Calculated properties

CoPt2O6 (P-31m, trigonal) by HISS => density of states within about 0.2 eV of the Fermi level 0.191 states/eV per atom, spin polarisation near the Fermi level -100 %, largest spin moment on one atom 2.901 μB
Hf3GaN (Cmcm, orthorhombic) by HSE06 => density of states within about 0.2 eV of the Fermi level 0.379 states/eV per atom